Computed values

gaseous GaMe2(NSi2H6), name: (disilylamido)dimethylgallium; G0W0@ωB97X-D3(BJ)//ωB97X-D3(BJ) (remark: not checked against measurements); binding energy of occupied level 8 (counted from the highest, with levels of like energy grouped): 13.2 eV; binding energy of occupied level 9 (counted from the highest, with levels of like energy grouped): 14.1 eV; binding energy of occupied level 10 (counted from the highest, with levels of like energy grouped): 14.2 eV; binding energy of occupied level 11 (counted from the highest, with levels of like energy grouped): 14.8 eV; binding energy of occupied level 12 (counted from the highest, with levels of like energy grouped): 17.1 eV; binding energy of occupied level 13 (counted from the highest, with levels of like energy grouped): 18.1 eV
gaseous ZnCpMe, name: (cyclopentadienyl)(methyl)zinc; G0W0@ωB97X-D3(BJ)//ωB97X-D3(BJ) (remark: not checked against measurements); binding energy of occupied level 8 (counted from the highest, with levels of like energy grouped): 18.0 eV; binding energy of occupied level 9 (counted from the highest, with levels of like energy grouped): 21.5 eV; binding energy of occupied level 10 (counted from the highest, with levels of like energy grouped): 22.5 eV; binding energy of occupied level 11 (counted from the highest, with levels of like energy grouped): 27.0 eV
gaseous GaEtCl2, name: dichloro(ethyl)gallium; G0W0@ωB97X-D3(BJ)//ωB97X-D3(BJ) (remark: not checked against measurements); binding energy of occupied level 8 (counted from the highest, with levels of like energy grouped): 14.8 eV; binding energy of occupied level 9 (counted from the highest, with levels of like energy grouped): 15.9 eV; binding energy of occupied level 10 (counted from the highest, with levels of like energy grouped): 20.9 eV; binding energy of occupied level 11 (counted from the highest, with levels of like energy grouped): 24.4 eV; binding energy of occupied level 12 (counted from the highest, with levels of like energy grouped): 24.6 eV; binding energy of occupied level 13 (counted from the highest, with levels of like energy grouped): 25.0 eV
gaseous In(NHMe)3, name: tris(methylamido)indium; G0W0@ωB97X-D3(BJ)//ωB97X-D3(BJ) (remark: not checked against measurements); binding energy of occupied level 8 (counted from the highest, with levels of like energy grouped): 15.8 eV; binding energy of occupied level 9 (counted from the highest, with levels of like energy grouped): 21.1 eV; binding energy of occupied level 10 (counted from the highest, with levels of like energy grouped): 23.8 eV; binding energy of occupied level 11 (counted from the highest, with levels of like energy grouped): 26.5 eV
gaseous GaCl(PH3), name: chloro(phosphine)gallium; G0W0@ωB97X-D3(BJ)//ωB97X-D3(BJ) (remark: not checked against measurements); binding energy of occupied level 8 (counted from the highest, with levels of like energy grouped): 21.3 eV; binding energy of occupied level 9 (counted from the highest, with levels of like energy grouped): 23.8 eV; binding energy of occupied level 10 (counted from the highest, with levels of like energy grouped): 26.1 eV; binding energy of occupied level 11 (counted from the highest, with levels of like energy grouped): 26.4 eV
gaseous GaH(OMe)2, name: hydridodimethoxogallium; G0W0@ωB97X-D3(BJ)//ωB97X-D3(BJ) (remark: not checked against measurements); binding energy of occupied level 8 (counted from the highest, with levels of like energy grouped): 15.4 eV; binding energy of occupied level 9 (counted from the highest, with levels of like energy grouped): 15.7 eV; binding energy of occupied level 10 (counted from the highest, with levels of like energy grouped): 16.8 eV; binding energy of occupied level 11 (counted from the highest, with levels of like energy grouped): 22.0 eV; binding energy of occupied level 12 (counted from the highest, with levels of like energy grouped): 26.6 eV; binding energy of occupied level 13 (counted from the highest, with levels of like energy grouped): 30.5 eV
gaseous MgPh2, name: diphenylmagnesium; G0W0@ωB97X-D3(BJ)//ωB97X-D3(BJ) (remark: not checked against measurements); binding energy of occupied level 8 (counted from the highest, with levels of like energy grouped): 14.5 eV; binding energy of occupied level 9 (counted from the highest, with levels of like energy grouped): 15.1 eV; binding energy of occupied level 10 (counted from the highest, with levels of like energy grouped): 16.8 eV; binding energy of occupied level 11 (counted from the highest, with levels of like energy grouped): 19.0 eV; binding energy of occupied level 12 (counted from the highest, with levels of like energy grouped): 23.0 eV; binding energy of occupied level 13 (counted from the highest, with levels of like energy grouped): 25.9 eV
gaseous Te(tBu)F, name: (tert-butyl)fluorotellurium; G0W0@ωB97X-D3(BJ)//ωB97X-D3(BJ) (remark: not checked against measurements); binding energy of occupied level 8 (counted from the highest, with levels of like energy grouped): 14.5 eV; binding energy of occupied level 9 (counted from the highest, with levels of like energy grouped): 14.5 eV; binding energy of occupied level 10 (counted from the highest, with levels of like energy grouped): 15.5 eV; binding energy of occupied level 11 (counted from the highest, with levels of like energy grouped): 15.6 eV; binding energy of occupied level 12 (counted from the highest, with levels of like energy grouped): 16.0 eV; binding energy of occupied level 13 (counted from the highest, with levels of like energy grouped): 18.0 eV
gaseous GeF4(OH2), name: aquatetrafluorogermanium; G0W0@ωB97X-D3(BJ)//ωB97X-D3(BJ) (remark: not checked against measurements); binding energy of occupied level 8 (counted from the highest, with levels of like energy grouped): 20.7 eV; binding energy of occupied level 9 (counted from the highest, with levels of like energy grouped): 21.1 eV; binding energy of occupied level 10 (counted from the highest, with levels of like energy grouped): 34.6 eV; binding energy of occupied level 11 (counted from the highest, with levels of like energy grouped): 36.7 eV; binding energy of occupied level 12 (counted from the highest, with levels of like energy grouped): 37.5 eV
gaseous Al(OMe)3, name: trimethoxoaluminium; G0W0@ωB97X-D3(BJ)//ωB97X-D3(BJ) (remark: not checked against measurements); binding energy of occupied level 8 (counted from the highest, with levels of like energy grouped): 16.8 eV; binding energy of occupied level 9 (counted from the highest, with levels of like energy grouped): 22.2 eV; binding energy of occupied level 10 (counted from the highest, with levels of like energy grouped): 30.5 eV
gaseous SnF4(NMe3), name: tetrafluoro(trimethylamine)tin; G0W0@ωB97X-D3(BJ)//ωB97X-D3(BJ) (remark: not checked against measurements); binding energy of occupied level 8 (counted from the highest, with levels of like energy grouped): 14.9 eV; binding energy of occupied level 9 (counted from the highest, with levels of like energy grouped): 15.1 eV; binding energy of occupied level 10 (counted from the highest, with levels of like energy grouped): 15.5 eV; binding energy of occupied level 11 (counted from the highest, with levels of like energy grouped): 16.0 eV; binding energy of occupied level 12 (counted from the highest, with levels of like energy grouped): 17.6 eV; binding energy of occupied level 13 (counted from the highest, with levels of like energy grouped): 17.6 eV
gaseous SbH2(SiMe3), name: dihydrido(trimethylsilyl)antimony; G0W0@ωB97X-D3(BJ)//ωB97X-D3(BJ) (remark: not checked against measurements); binding energy of occupied level 8 (counted from the highest, with levels of like energy grouped): 15.4 eV; binding energy of occupied level 9 (counted from the highest, with levels of like energy grouped): 18.0 eV; binding energy of occupied level 10 (counted from the highest, with levels of like energy grouped): 22.2 eV; binding energy of occupied level 11 (counted from the highest, with levels of like energy grouped): 23.1 eV
gaseous SnMe3(CF3), name: trimethyl(trifluoromethyl)tin; G0W0@ωB97X-D3(BJ)//ωB97X-D3(BJ) (remark: not checked against measurements); binding energy of occupied level 8 (counted from the highest, with levels of like energy grouped): 15.1 eV; binding energy of occupied level 9 (counted from the highest, with levels of like energy grouped): 15.3 eV; binding energy of occupied level 10 (counted from the highest, with levels of like energy grouped): 16.2 eV; binding energy of occupied level 11 (counted from the highest, with levels of like energy grouped): 18.8 eV; binding energy of occupied level 12 (counted from the highest, with levels of like energy grouped): 19.3 eV; binding energy of occupied level 13 (counted from the highest, with levels of like energy grouped): 22.3 eV
gaseous PbBr2, name: lead dibromide; G0W0@ωB97X-D3(BJ)//ωB97X-D3(BJ) (remark: not checked against measurements); binding energy of occupied level 8 (counted from the highest, with levels of like energy grouped): 23.4 eV
gaseous InMe3(py), name: trimethyl(pyridine)indium; G0W0@ωB97X-D3(BJ)//ωB97X-D3(BJ) (remark: not checked against measurements); binding energy of occupied level 8 (counted from the highest, with levels of like energy grouped): 14.6 eV; binding energy of occupied level 9 (counted from the highest, with levels of like energy grouped): 15.1 eV; binding energy of occupied level 10 (counted from the highest, with levels of like energy grouped): 15.7 eV; binding energy of occupied level 11 (counted from the highest, with levels of like energy grouped): 16.9 eV; binding energy of occupied level 12 (counted from the highest, with levels of like energy grouped): 16.9 eV; binding energy of occupied level 13 (counted from the highest, with levels of like energy grouped): 18.5 eV
gaseous ZnCl2(NH3), name: amminedichlorozinc; G0W0@ωB97X-D3(BJ)//ωB97X-D3(BJ) (remark: not checked against measurements); binding energy of occupied level 8 (counted from the highest, with levels of like energy grouped): 17.7 eV; binding energy of occupied level 9 (counted from the highest, with levels of like energy grouped): 19.0 eV; binding energy of occupied level 10 (counted from the highest, with levels of like energy grouped): 23.7 eV; binding energy of occupied level 11 (counted from the highest, with levels of like energy grouped): 24.0 eV; binding energy of occupied level 12 (counted from the highest, with levels of like energy grouped): 30.1 eV
gaseous SbCl3(NH3), name: amminetrichloroantimony; G0W0@ωB97X-D3(BJ)//ωB97X-D3(BJ) (remark: not checked against measurements); binding energy of occupied level 8 (counted from the highest, with levels of like energy grouped): 13.8 eV; binding energy of occupied level 9 (counted from the highest, with levels of like energy grouped): 17.8 eV; binding energy of occupied level 10 (counted from the highest, with levels of like energy grouped): 17.9 eV; binding energy of occupied level 11 (counted from the highest, with levels of like energy grouped): 24.0 eV; binding energy of occupied level 12 (counted from the highest, with levels of like energy grouped): 24.6 eV; binding energy of occupied level 13 (counted from the highest, with levels of like energy grouped): 25.4 eV
gaseous SnCl3(OEt), name: trichloro(ethoxo)tin; G0W0@ωB97X-D3(BJ)//ωB97X-D3(BJ) (remark: not checked against measurements); binding energy of occupied level 8 (counted from the highest, with levels of like energy grouped): 14.1 eV; binding energy of occupied level 9 (counted from the highest, with levels of like energy grouped): 15.0 eV; binding energy of occupied level 10 (counted from the highest, with levels of like energy grouped): 16.1 eV; binding energy of occupied level 11 (counted from the highest, with levels of like energy grouped): 16.5 eV; binding energy of occupied level 12 (counted from the highest, with levels of like energy grouped): 17.6 eV; binding energy of occupied level 13 (counted from the highest, with levels of like energy grouped): 21.0 eV
gaseous Sn(OH)(acac), name: (acetylacetonato)(hydroxo)tin; G0W0@ωB97X-D3(BJ)//ωB97X-D3(BJ) (remark: not checked against measurements); binding energy of occupied level 8 (counted from the highest, with levels of like energy grouped): 13.6 eV; binding energy of occupied level 9 (counted from the highest, with levels of like energy grouped): 14.0 eV; binding energy of occupied level 10 (counted from the highest, with levels of like energy grouped): 14.6 eV; binding energy of occupied level 11 (counted from the highest, with levels of like energy grouped): 14.7 eV; binding energy of occupied level 12 (counted from the highest, with levels of like energy grouped): 15.0 eV; binding energy of occupied level 13 (counted from the highest, with levels of like energy grouped): 15.3 eV
gaseous C3H6, name: propene; G0W0@ωB97X-D3(BJ)//ωB97X-D3(BJ) (remark: not checked against measurements); binding energy of occupied level 8 (counted from the highest, with levels of like energy grouped): 22.5 eV; binding energy of occupied level 9 (counted from the highest, with levels of like energy grouped): 25.2 eV
gaseous SnF4(NH3), name: amminetetrafluorotin; G0W0@ωB97X-D3(BJ)//ωB97X-D3(BJ) (remark: not checked against measurements); binding energy of occupied level 8 (counted from the highest, with levels of like energy grouped): 19.6 eV; binding energy of occupied level 9 (counted from the highest, with levels of like energy grouped): 30.6 eV; binding energy of occupied level 10 (counted from the highest, with levels of like energy grouped): 35.6 eV; binding energy of occupied level 11 (counted from the highest, with levels of like energy grouped): 36.2 eV
gaseous SbH2(OtBu), name: (tert-butoxo)dihydridoantimony; G0W0@ωB97X-D3(BJ)//ωB97X-D3(BJ) (remark: not checked against measurements); binding energy of occupied level 8 (counted from the highest, with levels of like energy grouped): 13.2 eV; binding energy of occupied level 9 (counted from the highest, with levels of like energy grouped): 14.1 eV; binding energy of occupied level 10 (counted from the highest, with levels of like energy grouped): 15.4 eV; binding energy of occupied level 11 (counted from the highest, with levels of like energy grouped): 15.9 eV; binding energy of occupied level 12 (counted from the highest, with levels of like energy grouped): 17.5 eV; binding energy of occupied level 13 (counted from the highest, with levels of like energy grouped): 19.2 eV